{"compound": "amorphous InGaZnO4 generated with a cooling rate of 270 K/ps", "system": "O atom (bonded to 3 In and 1 Ga; to 2 In and 1 Ga without the defect; 3.60 Å from the defect) at interstitial H (charge +1; as a hydroxyl; nearest metals In at 2.7 Å, Zn at 2.8 Å, In at 2.8 Å, In at 3.1 Å and In at 3.1 Å)", "method": "HSE06 on r2SCAN geometries", "remark": "such values missed their lab check; a learned potential made the glass; includes a lasting rearrangement of the glass", "¹⁷O C_Q [MHz]": -3.18}
{"compound": "amorphous 3:1:2 indium-gallium-zinc oxide", "system": "O atom (bonded to 2 In and 1 Ga; 3.14 Å from the defect) at interstitial H (charge -1; as H on metal; nearest metals Zn at 1.6 Å, Zn at 1.7 Å, Ga at 3.1 Å, In at 3.3 Å and In at 3.3 Å)", "method": "LAK on r2SCAN geometries", "remark": "such values missed their lab check; a learned potential made the glass; usually not the lowest form at this charge", "¹⁷O C_Q [MHz]": 4.87}
{"compound": "amorphous In-Ga-Zn oxide (In:Ga:Zn = 1:3:2)", "system": "O atom (bonded to 1 In and 2 Ga; 3.57 Å from the defect) at an O vacancy (charge +2; the missing O was bonded to 2 In and 2 Zn; nearest metals In at 2.0 Å, In at 2.2 Å, Zn at 2.7 Å, Zn at 3.2 Å and Zn at 3.7 Å)", "method": "DFT-r2SCAN", "remark": "such values missed their lab check; a learned potential made the glass", "¹⁷O C_Q [MHz]": 4.30, "EFG asymmetry parameter η": 0.84}
{"compound": "amorphous In-Zn-O with In:Zn = 1:1", "system": "O atom (bonded to 4 In; 3.10 Å from the defect) at an O vacancy (charge +2; the missing O was bonded to 4 In; nearest metals In at 2.3 Å, In at 2.3 Å, In at 2.3 Å, In at 2.5 Å and In at 3.3 Å)", "method": "DFT-r2SCAN", "remark": "such values missed their lab check; a learned potential made the glass; the structure isn't a minimum in HSE06; includes a lasting rearrangement of the glass", "¹⁷O C_Q [MHz]": -1.26, "EFG asymmetry parameter η": 0.22}